Computed values

DFT-HSE06 predicts that the Hf3MgN (110) surface (Cmcm, no. 63) (t_film = 6.3 Å) has a work function of 3.3 eV.

DFT-PBEsol gives the ZrHf2C3 (110) surface (I4/mmm, no. 139) (t_film = 9.3 Å) a work function of 4.1 eV.

DFT-r2SCAN predicts that the Ti6C2N (100) surface (P42/mnm, no. 136) (t_film = 7.4 Å) has a work function of 3.0 eV.

DFT-HSE06 gives a (100) film of Ni3Ge (~9 Å thick, outermost Ni replaced by Ru) a work function of 4.9 eV.

DFT-HSE06 gives the (110) surface of WMo2Co2 (I4mm) (8.8 Å film) (remark: doubtful) a work function of 4.8 eV.

HISS predicts that the Al2Ta3ZrC2 (11-20) surface (P3m1, no. 156) (t_film = 6.2 Å) has a work function of 3.5 eV.

r2SCAN+D3(BJ) predicts that a sheet of GeSeTe (Pmm2, no. 25) (1-layer) (remark: doubtful) has a work function of 4.5 eV.

TASK gives a (100) film of Ir2Mg2Sr (slab thickness of about 11 Å, surface indexed in the ordered cell) a work function of 3.4 eV.

MGGAC gives the NiZrGe (11-20) surface (P63mc, no. 186) (t_film = 8.1 Å) a work function of 4.2 eV.

DFT-HSE06 gives the (010) surface of Ti3CN2 (Cmcm) (12.7 Å film) a work function of 3.2 eV.

rMS-RPBEl gives a (100) film of WTa4 (t_film ≈ 7 Å, surface ∥ parent {210}_cubic) a work function of 3.9 eV.

DFT-r2SCAN predicts that the InPt4 (100) surface (I4/m, no. 87) (t_film = 6.3 Å) has a work function of 5.0 eV.

DFT-HSE06 predicts that the ZnCa (11-20) surface (R-3m, no. 166) (t_film = 10.9 Å) has a work function of 3.2 eV.

r2SCAN+rVV10 predicts that the NiPt2 (001) surface (I41/amd, no. 141) (t_film = 22.8 Å) has a work function of 5.5 eV.

DFT (LDA) gives a (001) film of Ga5NiIr6 (~13 Å slab cut parallel to {110} of the cubic parent structure, with In occupying the outermost Ga sites) (remark: doubtful) a work function of 4.8 eV.

optB88-vdW predicts that the Ni2PtCo (100) surface (I4/mmm, no. 139) (t_film = 3.6 Å) has a work function of 5.1 eV.

DFT-PBEsol predicts that the (100) surface of BaIrRhB2 (I-4m2) (3.9 Å film) has a work function of 4.4 eV.

DFT-HSE06 gives the AlAg2 (100) surface (C2/c, no. 15) (t_film = 3.5 Å) a work function of 4.3 eV.

DFT-PBEsol gives the BiScSe (110) surface (P4/nmm, no. 129) (t_film = 10.8 Å) a work function of 3.7 eV.

MGGAC predicts that the (0001) surface of In2Te (P-3m1) (22.1 Å film) has a work function of 4.0 eV.

DFT-HSE06 gives the Nb2TaSi2 (100) surface (P4/mbm, no. 127) (t_film = 13.4 Å) a work function of 4.3 eV.

DFT-HSE06 predicts that the Al5CuNi2Ti2 (100) surface (P4/mbm, no. 127) (t_film = 4.3 Å) has a work function of 4.2 eV.

DFT-HSE06 gives the CoZrSi (001) surface (Pnma, no. 62) (t_film = 10.6 Å) a work function of 3.3 eV.

DFT-PBEsol gives the SrSiAs2O8 (100) surface (C2/m, no. 12) (t_film = 11.8 Å) a work function of 7.3 eV.